coincidence interface of RuAl(110) with Si-terminated 3C-SiC(111), commensurate 13:20 interface supercell, rotated 16.1°, SiC strained 0.8%/-1.3%
functional: r²SCAN+rVV10
remark: not checked against measurements; an idealized interface
W_sep for cleavage within the RuAl, interfacial RuAl layer left on the interface: 4.72 J m⁻²

the coincidence interface of RuAl(110) with Ti(0001), matched at 10:18 surface cells, rotated by 5.3°, Ti strained by -2.2% and -4.2%
functional: r²SCAN
remark: not checked against measurements; an idealized interface; the partner is strained, as a thick film wouldn't be
W_sep for cleavage within the RuAl, interfacial RuAl layer left on the interface: 4.22 J m⁻²

coincidence interface of RuAl(110) with Al-terminated α-Al2O3(0001), commensurate 8:5 interface supercell, rotated 0°, Al2O3 strained 2.3%/0.3%
functional: RPBE
remark: not checked against measurements; an idealized interface; a lower structure may exist; the conductor's atoms have changed the termination; the interface was relaxed in a higher electronic state; its electronic or magnetic state is unsure
W_sep for cleavage within the RuAl, interfacial RuAl layer left on the interface: 3.67 J m⁻²